Calculated properties

With DFT-LDA, we obtain for monoclinic ZrO2, space group P21/c, with Mg on 6.25% and Mo on 6.25% of cation sites (fully relaxed Zr28Mg2Mo2O64 supercell, one special quasi-random structure) (remark: not checked against measurements) a shortest lattice parameter of the pseudocubic cell of 5.063 Å, an intermediate edge length of the pseudocubic cell of 5.157 Å and a longest pseudocubic lattice parameter of 5.218 Å.
With harmonic transition-state theory on rev-vdW-DF2, we obtain for the Ti(CH3)Cl3(a) → Ti(CH3)Cl2(a) + Cl(a) step on the C49-TiSi2(021) slab terminated by Si (bulk cell with a < c < b) (remark: this method missed its lab check on barriers; an adsorbed state has a lower form, perhaps behind a barrier; DFT didn't follow the whole path) a log10 k_fwd (s⁻¹) at 200 °C of 10.9, a log10 k_fwd (s⁻¹) at 300 °C of 11.1 and a log10 k_fwd (s⁻¹) at 400 °C of 11.3.
With rev-vdW-DF2//r²SCAN+rVV10, we obtain for the reaction AlMe2* → AlMe* + Me* (further dissociation; following AlMe3 → AlMe2* + Me*; the grafted Al is bonded to two Al of the surface) on uncovered Al(111) surface (lateral cell area of 1.10 nm²) (remark: not checked against measurements) a forward activation energy of 0.28 eV and an energy barrier of the reverse step of 0.14 eV.
Calculations on the reaction Rh(acac)3* + O* → Rh(acac)2* + CH3C(O)2CHC(CH3)O* on Rh(211) (acac: acetylacetonate) with harmonic transition-state theory on optB88-vdW//rev-vdW-DF2 (remark: the same calculation in rev-vdW-DF2 missed its lab check on barriers; only an estimate, as no saddle converged) yield a log10 of the site-normalized forward rate constant in s⁻¹ at unit coverages, 200 °C of -11.9, a log10 of the site-normalized forward rate constant in s⁻¹ at unit coverages, 300 °C of -7.5, a log10 of the site-normalized forward rate constant in s⁻¹ at unit coverages, 400 °C of -4.4 and a log10 of the site-normalized backward rate constant in s⁻¹ at unit coverages, 300 °C of -18.1.
Calculations on the band of the antisymmetric deformation of CH3 bonded to Si (6 modes per cell) at the reacting site before the step O-SiMe3* + BCl3 → O-BCl2* + SiMe3Cl (earlier: SiMe3(NMe2) binds at O-H and loses NMe2 as HNMe2) on α-cristobalite SiO2(101) surface with 4.9 single silanol groups per nm² (A_cell = 1.6 nm²) with GGA-PBEsol (remark: not checked against measurements) yield a surface-normal component of the infrared intensity per cell of 12 km/mol.
With r²SCAN ΔSCF, we obtain for Mg on Hf's site next to Ti on Hf's site in monoclinic HfO2 (P21/c) (charge -2, atom: O with 1 Ti at 1.80 Å, 1 Mg at 2.09 Å and 1 Hf at 2.14 Å, 1.8 Å from the defect) (remark: such values missed their lab check) an O 1s BE shift referenced to the same crystallographic site in the pristine host of -0.51 eV, a ΔEB(O 1s) relative to the perfect-crystal O site average of -0.75 eV, an O 1s initial-state CLS vs. the equivalent site in defect-free bulk of -0.19 eV and a final-state term of the O 1s CLS (referenced to the equivalent site in the defect-free bulk) of -0.32 eV.
With r²SCAN+rVV10, we obtain for initially bare tetragonal SrTiO3(001), SrO-ended, after replacing 7.4 O per nm² by S (A = 1.21 nm² per surface cell) (remark: a rebuilt layer, which a real surface needn't reach; from a provisional projection) a mean ICOHP in the starting surface of the strontium–oxygen back bonds that remain intact, surface Sr subsequently bonded to 4 added S of -0.56 eV and an ICOHP_avg,after of retained Sr–O back bonds for surface Sr coordinated by 4 added S of -0.44 eV.
With DFT-LDA, we obtain for the polar Pca2₁ phase of ZrO2 with 6.25 cat.% Sr and 12.5 cat.% Nb (zero stress, single Zr26Nb4Sr2O64 SQS, homogeneous polarization switching via Pbcm, O ions crossing the cation planes) (remark: the same calculation in r2SCAN+rVV10 missed its lab check; real films switch at far lower fields) an intrinsic coercive field from the maximum slope of the switching path, forward of 13.3 MV/cm and an Ec,int from the path's maximum slope, backward direction of 15.9 MV/cm.
With rev-vdW-DF2, we obtain for TiCl4(g) + 3 SiH3N(CH3)2(g) → TiSi(s) + 3 CH3NCH2(g) + 2 SiCl2(g) + 6 H2(g) (remark: this method missed its lab check, putting depositions too far uphill) a reaction energy (electronic) of 7.10 eV, a free energy change of the reaction at 200 °C, 1 bar of each gas of 2.02 eV, a free energy change of the reaction at 300 °C, 1 bar of each gas of 1.12 eV and a free energy change of the reaction at 400 °C, 1 bar of each gas of 0.22 eV.
Calculations on Zr at the Mo position in MoSi2 (I4/mmm, no. 139) with RPBE on r²SCAN geometries (remark: not checked against measurements; may not be converged with the cell's size) yield a defect formation energy of dissolved Zr, chemical potentials fixed by bulk Zr and bulk Mo of 1.06 eV.
Calculations on an O vacancy with 2 N in place of 2 O beside it near the interface of amorphous Al2O3 on amorphous InGaZnO4 (0.2 angstroms inside the InGaZnO4 (amorphous) from interface 1) with HISS (remark: one site in one model; involves a charge at which two N have bonded as N2 or its anion; the defect moves or rebonds away from this site; includes a wider rearrangement of the stack; an unsure charge correction; its depth differs with its charge; the same calculation in HSE06 missed its lab check) yield a +6/+5 trap level above the valence band edge of amorphous InGaZnO4 of 2.19 eV, a +5/+4 trap level above the valence band edge of amorphous InGaZnO4 of 2.45 eV and a +4/+3 trap level above the valence band edge of amorphous InGaZnO4 of 2.62 eV.
With r²SCAN on HSE06 geometries, we obtain for a complex of P at the C position and P at the Si position in 4H-SiC (P63mc, no. 186) (4H polytype, charge +1, spin 1/2, on the hexagonal site of C and the quasi-cubic site of Si, about Cs symmetry, nucleus: C with 1 P at 1.80 Å and 3 Si at 1.90 to 1.91 Å, 1.8 Å from the atom with the most spin) (remark: this charge is never the stable one) a site spin magnetisation (Voronoi-cell integration) of 0.035 electrons.
Calculations on γ-InSe (R3m) with Cl on 3.12% of the Se sites (5.3×10²⁰ cm⁻³) (bulk layered crystal, periodic array of neutral dopants, site beside 3 In (in its layer's upper half, along z), at the undoped r2SCAN+rVV10 lattice, no spin-orbit coupling) with TASK on r²SCAN+rVV10 geometries (remark: not checked against measurements) yield an electron–dopant scattering potential (rms matrix element × cell volume) for states 0.94 Å⁻¹ apart and 0.76 eV from the band edge of 63 eV Å³.
Calculations on Zn at the Cd position in cubic CdTe (atoms exchanged with reservoirs of the pure elements) with r²SCAN+rVV10 with HSE06 band edges (remark: not checked against measurements) yield a formation energy ΔEf with the Fermi level at the center of the bandgap of 0.04 eV and a favored charge state for the Fermi level at the gap center of 0.00 e.
Calculations on a complex of C at the O position and C at the O position in monoclinic ZrO2 (charge -1, spin 1/2, on the O site with 4 Zr at a mean 2.21 Å and the O site with 3 Zr at a mean 2.09 Å, about C1 symmetry, nucleus: C with 1 C at 1.44 Å and 3 Zr at 2.17 to 2.26 Å, part of the defect and with the most spin) with PBEsol on HSE06 geometries (remark: this charge is never the stable one) yield an A_iso(¹³C) of 10.4 MHz, a ¹³C anisotropic hyperfine parameter b (A∥ = a + 2b) of 23.8 MHz and a site spin magnetisation (Voronoi-cell integration) of 0.305 electrons.
Calculations on Zn diffusing by the vacancy mechanism in RuTi (Pm-3m, no. 221) (Ti-site substitutional–vacancy pair, vacancy also on the Ti site) with optB86b-vdW on r²SCAN geometries (remark: the same calculation in r2SCAN missed its lab check; may not be converged with the cell's size; an upper bound) yield an Ea for diffusion at constant cv of 2.97 eV.
With r²SCAN+rVV10, we obtain for the band of the rock of CH3 bonded to N (mixed with the N-C stretch of CH2 bonded to N and Ru; the higher in wavenumber of 2 such; one mode per cell) at the reacting site after the step NMe2* → MeN=CH2* + H* (earlier: NMe2 is adsorbed alone) on bare Ru(0001) (1.0 nm² cell) (remark: the product may have lower forms) a band composition (share of the assigned motion) of 51 %.
Calculations on *MoO2Br2 → *MoO2Br + *Br on Mo(321) predosed with aluminum to 5.4 atoms nm⁻² (lateral cell area: 1.11 nm²) with r²SCAN+rVV10//rev-vdW-DF2 (remark: the same calculation in rev-vdW-DF2 missed its lab check on clean surfaces' barriers; it may split as it lands) yield a barrier height from the adsorbed reactant to the transition state of 0.46 eV.
With B3LYP-D4/C-PCM, we obtain for the second transition state in the aqueous cleavage of the Si-N bond of Si(CH3)3-NHSiH3 (a cluster model of SiCN) by water (helped by NH3) (3 further explicit waters, etchant at 1 mol/L, associative path; at this point: Si-N breaks and H transfer) an internuclear distance of the scissile Si–N bond to the leaving group of 2.023 Å and an unsigned wavenumber of the imaginary mode of 748 cm-1.
With HSE06 on r²SCAN geometries, we obtain for a Ga atom (bonded to 4 O; 3.65 Å from the defect) at an O vacancy holding one H (charge -1; as H on metal; the missing O was bonded to 1 In and 3 Zn; nearest metals Zn at 1.7 Å, Zn at 1.9 Å, Zn at 2.0 Å, In at 2.4 Å and Zn at 3.6 Å) in amorphous In-Ga-Zn-O (In:Ga:Zn = 1:1:4) (remark: such values missed their lab check; a learned potential made the glass; it may ionize in a larger cell; metals trap two of the electrons, and in HSE06 such forms are almost never as stable as charge +1; includes a lasting rearrangement of the glass) a NQCC C_Q for Ga-71 of 9.5 MHz.
Calculations on P21/c ZrO2 with 6.25% of the cations replaced by Nd, charge-balanced by O vacancies at 1.56% site concentration (epitaxial constraint: polar phase (111), biaxial strain 0%, orientation of lowest energy for this phase, 1 SQS, Zr30Nd2O63) with HSE06 on r²SCAN+rVV10 geometries (remark: not checked against measurements) yield a ΔE vs. polar Pca21 film of 66.8 meV per formula unit.
Calculations on H adatom on the mixed Co/Si-terminated CoSi(100) surface with 1.9 Cp per nm² preadsorbed (lateral cell area: 1.56 nm²) with RPBE//rev-vdW-DF2 (remark: the same calculation in rev-vdW-DF2 missed its lab check on clean surfaces; the clean surface's cell may differ in width) yield an E_ads − E_ads(clean surface), positive if weaker of 0.01 eV.
Calculations on AlAs (F-43m) with Se on 6.25% of the As sites (1.4×10²¹ cm⁻³) (periodic array of neutral dopants, at the undoped r2SCAN lattice, no spin-orbit coupling) with TASK on r²SCAN geometries (remark: not checked against measurements) yield an electron–dopant scattering potential (rms matrix element × cell volume) for states 1.11 Å⁻¹ apart and 0.00 eV from the band edge of 59 eV Å³.
With r²SCAN, we obtain for Cu on Si's site in ZrSiO4 (I41/amd) a r_min(Cu–O), charge state q = -1 of 1.80 Å, an off-center distance of the Cu dopant, charge state -1 of 0.01 Å, a r_min(Cu–O), charge state q = -2 of 1.84 Å, an off-center distance of the Cu dopant, charge state -2 of 0.04 Å, a r_min(Cu–O), charge state q = -3 of 1.87 Å and an off-center distance of the Cu dopant, charge state -3 of 0.06 Å.
With ωB97M-V/SMD//B3LYP-D4, we obtain for aqueous-phase rupture of the Ge–N linkage in GeF3-NH2, a molecular model of surface-oxidised germanium nitride, by HF together with H3O⁺ (with 3 extra water molecules treated explicitly, 1 mol L⁻¹ preassembled etchant, via an associative pathway) (remark: this method missed its lab check) an activation free energy at 25 °C (largest rise from the reactants or any earlier minimum) of 97.2 kJ/mol and a log₁₀(k_TST/s⁻¹) per bond (25 °C, [preassociated etchant] = 1 M) of -4.2.
Calculations on C on Si's site near the interface of nitrided SiO2 on the polar faces of 4H-SiC (1.9 Å into the amorphous SiO2 from interface 2, the C face, (000-1), of 4H-SiC against nitrided SiO2, at a site bonded to 4 O) with HSE (remark: one site in one model; includes a wider rearrangement of the stack; its rebonding leaves an atom further out short of a bond; involves a charge that breaks a bond of the interface's own; not converged with the cell's size; this method missed its lab check) yield a -1/-2 trap level above the valence band edge of amorphous SiO2 of 4.50 eV and a thermodynamic transition level (-1/-2), energy below the conduction band minimum of amorphous SiO2 of 2.97 eV.
With LAK on r²SCAN geometries, we obtain for an O atom (bonded to 4 In; 2.92 Å from the defect) at interstitial H (charge -1; as a hydroxyl; nearest metals In at 2.4 Å, In at 2.5 Å, In at 2.7 Å, In at 2.9 Å and In at 2.9 Å) in amorphous In2O3 (remark: such values missed their lab check; a learned potential made the glass; it may ionize in a larger cell; metals trap two of the electrons, and in HSE06 such forms are almost never as stable as charge +1; includes a lasting rearrangement of the glass) a ¹⁷O NMR quadrupolar coupling parameter C_Q of -1.08 MHz.
Calculations on the reaction SiCl3OC(CH3)(CHC(CH3)(O))* → SiCl2OC(CH3)(CHC(CH3)(O))* + Cl* on Sc/Si-terminated ScSi(010) (axes c < a < b) with optB88-vdW//rev-vdW-DF2 (remark: the same calculation in rev-vdW-DF2 missed its lab check; it probably has a faster way to split) yield a transition-state energy relative to the gas-phase reactant of -3.56 eV.
With r²SCAN on r²SCAN+rVV10 geometries, we obtain for an unsupported 8-cation-layer (011) slab cleaved from ferroelectric o-Hf0.5Zr0.5O2 (Pca21) (polar c axis, alternating Hf/Zr planes, 1 × (O → NH) per 37 Å² surface cell on each side) (remark: not checked against measurements; it may have no barrier to the lower form; sensitive to the arrangement of H; only metastable) a ΔE_vac (P+ surface minus P− surface) of -1.13 eV.
Calculations on an O atom (bonded to 1 In, 1 Ga and 1 Zn; 3.39 Å from the defect) at an O vacancy with one H 3.0 Å away (charge -1; as H on metal; the missing O was bonded to 2 Ga and 1 Zn; the metals nearest to the vacant site are Zn at 1.8 Å, In at 2.0 Å, In at 2.5 Å, Ga at 3.3 Å and Ga at 3.5 Å) in amorphous In-Ga-Zn-O (In:Ga:Zn = 2:3:1) with r²SCAN (remark: such values missed their lab check; a learned potential made the glass; metals trap two of the electrons, and in HSE06 such forms are almost never as stable as charge +1; includes a lasting rearrangement of the glass) yield a ¹⁷O NMR quadrupolar coupling parameter C_Q of 5.01 MHz and an EFG asymmetry parameter η of 0.29.
With r²SCAN+rVV10 on rescaled r²SCAN geometries, we obtain for I trapped at a vacancy of Ta in TaN (P-62m) (the lowest of the inequivalent Ta sites, I next to 3 N and 1 Ta, including the vacancy's formation, I taken from I2 gas, removed Ta referred to the pure element) (remark: not checked against measurements) a solution energy without ZPE correction of 8.08 eV and a solution energy including r2SCAN zero-point energy of 8.09 eV.
Calculations on the reaction 5 TiF4(g) + 112/9 SiCl4(g) + 16 H2(g) → Ti5Si3(s) + 80/9 SiCl2F2(g) + 5/9 SiF4(g) + 32 HCl(g) with ωB97M(2) with measured sublimation enthalpies and rev-vdW-DF2's formation energy of the solid (remark: the same calculation in ωB97M-V missed its lab check) yield a reaction enthalpy at 298 K of 17.37 eV.